Computed values

- NbMo3Se5Te3 in P3m1: BEEF-vdW volume 24.1 Å³/atom
- Ga4NAs2P in R3m: DFT (r2SCAN) volume 19.2 Å³/atom
- Ba2SrY3Ag3Sn3 in Imm2, -1% biaxial strain in the (100) plane: hybrid DFT (HSE06) volume 29.4 Å³/atom
- YCuSnS3 in P2_1/m, +1.5% biaxial strain in the (001) plane: DFT (PBEsol) volume 21.1 Å³/atom
- BaFeO2H in P4/mmm, spins parallel: MS-B86bl volume 12.4 Å³/atom
- TaV3O8 in R-3: TM volume 9.6 Å³/atom
- Zr6CuTe2 in P-62m: DFT (PBEsol) volume 20.8 Å³/atom
- Co3Ni2 in P-3m1: DFT (PBEsol) volume 10.4 Å³/atom
- Mg6TiO8 in Fm-3m: r2SCAN+rVV10 volume 9.9 Å³/atom
- VCrCo6 in P-6m2: DFT (PBEsol) volume 10.2 Å³/atom
- NaLiGaSbS4 in P2/m: DFT (r2SCAN) volume 19.4 Å³/atom
- Ti8Fe6IrPt in I4/mmm: HISS volume 13.2 Å³/atom